Calculated properties

formula & space group & functional & long-wavelength limit of the optical refractive index n_∞ & ε_∞ & n(589 nm) & optical birefringence (λ → ∞) & birefringence at 589 nm & Abbe number & measured \\
\hline
CaTiO₃ & P4mm & r2SCAN shifted to the HSE06 gap & 2.12 & 4.51 & 2.19 & 0.021 & 0.031 & 25 & CaTiO3 (Pnma): electronic permittivity = 6 (square of refractive index); CaTiO3 (perovskite, Pnma): refractive index = 2.38 (at 589 nm, mean index), size of the birefringence = 0.017 (at 589 nm) \\
Cs₂AgNbO₄ & I-4 & r2SCAN shifted to the HSE06 gap & 1.83 & 3.36 & 1.87 & 0.016 & 0.018 & 36 & - \\